At the a dielectric-dependent hybrid with spin–orbit coupling level, SrSnO3/KTaO3 on GdScO3(001) shows a valence band step from KTaO3 to SrSnO3 of -0.385 eV, a calculated energy gap of SrSnO3 of 4.50 eV and a calculated energy gap of KTaO3 of 3.80 eV.
According to HSE06 with spin–orbit coupling, InSb/Zn0.0625Cd0.9375Te on InSb(110) has a valence band step from Zn0.0625Cd0.9375Te to InSb of 0.702 eV, a calculated energy gap of InSb of 0.0771 eV and a calculated energy gap of Zn0.0625Cd0.9375Te of 1.26 eV.
According to HSE06 with spin–orbit coupling, Ga0.875In0.125N/Ga0.6875Al0.3125N, coherently strained to (0001)-oriented GaN (remark: this method failed a lab check: barrier for holes) has a valence band step from Ga0.6875Al0.3125N to Ga0.875In0.125N of 0.370 eV.
At the a dielectric-dependent hybrid with spin–orbit coupling level, LaGa0.75Sc0.25O3/AgTaO3 on SrHf0.5Ge0.5O3(001) shows a valence band step from AgTaO3 to LaGa0.75Sc0.25O3 of -0.656 eV, a calculated energy gap of LaGa0.75Sc0.25O3 of 6.44 eV and a calculated energy gap of AgTaO3 of 3.29 eV.